Simulation summary

Ru(10-10) with a terrace F density of 1.1 per nm², etch step *Ru + *F → RuF(g) (the Ru is an adatom, and takes F from the terrace), 0.92 nm² slab cell / r²SCAN+rVV10 (remark: its electronic state is in doubt; r2SCAN+rVV10's magnetism here may be an artefact; the saddle may be that of another motion) / Ru-F separation at the saddle point (bond formed in the reaction): 3.07 Å / r(Ru-F) at the TS, bond broken: 3.54 Å / lower bound on the imaginary frequency of the first-order saddle point: 59 1/cm